Computed values

Q: What does DFT-LDA give for antiparallel (AP) bilayer PtS₂ at 50% of the sliding displacement from AbC/AcB to AbC/BaC (under +2% biaxial strain, stacking listed bottom to top, anions in uppercase) (remark: not checked against measurements)?
A: The energy relative to AbC AcB stacking is 31.48 meV per unit cell and the interlayer spacing between the facing atomic planes is 2.727 Å.

Task: estimate the rev-vdW-DF2 result for an antiparallel bilayer of HfS2 on ZrS2 in AbC CbA stacking (stacking written from the bottom layer up, anion sites capitalized, lattice mismatch fully accommodated by strain) (remark: not checked against measurements; sensitive to the choice of valence shells).
Answer: energy relative to AbC AcB stacking 60.71 meV per unit cell and interlayer spacing between the facing atomic planes 3.469 Å

Task: estimate the optB86b-vdW result for an antiparallel bilayer of HfS2 in AbC CbA stacking (at -4% biaxial strain, sites lettered from the bottom, anions in capitals) (remark: not checked against measurements; sensitive to the choice of valence shells).
Answer: energy relative to AbC AcB stacking 58.33 meV per unit cell and interlayer spacing between the facing atomic planes 3.450 Å

Q: What does rev-vdW-DF2 give for an antiparallel bilayer of PtSe2 midway between AbC AcB and AbC BaC stacking (at -4% biaxial strain, sites lettered from the bottom, anions in capitals) (remark: not checked against measurements; sensitive to the choice of valence shells)?
A: The energy relative to AbC AcB stacking is 22.22 meV per unit cell and the interlayer spacing between the facing atomic planes is 3.124 Å.

Task: estimate the optB86b-vdW result for the AbC BaC structure of the antiparallel (AP) bilayer with SnS₂ above HfS₂ (stacking written from the bottom layer up, anion sites capitalized, lattice mismatch fully accommodated by strain) (remark: not checked against measurements; sensitive to the choice of valence shells).
Answer: energy relative to AbC AcB stacking 10.93 meV per unit cell and interlayer spacing between the facing atomic planes 3.048 Å

Q: What does HSE06-D3(BJ) on r2SCAN+rVV10 geometries give for AbC CbA-stacked bilayer SnSe₂ with antiparallel layer orientation (under +4% biaxial strain, stacking listed bottom to top, anions in uppercase) (remark: not checked against measurements; sensitive to the layer spacing, which this method didn't relax)?
A: The energy relative to AbC AcB stacking is 177.54 meV per unit cell.

Task: estimate the optB86b-vdW result for antiparallel (AP) bilayer ZrSe₂ at 50% of the sliding displacement from AbC/AcB to AbC/BaC (under +4% biaxial strain, stacking listed bottom to top, anions in uppercase) (remark: not checked against measurements; sensitive to the choice of valence shells).
Answer: energy relative to AbC AcB stacking 14.29 meV per unit cell and interlayer spacing between the facing atomic planes 3.168 Å

Task: estimate the rev-vdW-DF2 result for antiparallel (AP) bilayer SnS₂ at 50% of the sliding displacement from AbC/AcB to AbC/BaC (under -2% biaxial strain, stacking listed bottom to top, anions in uppercase) (remark: not checked against measurements; sensitive to the choice of valence shells).
Answer: energy relative to AbC AcB stacking 16.68 meV per unit cell and interlayer spacing between the facing atomic planes 3.110 Å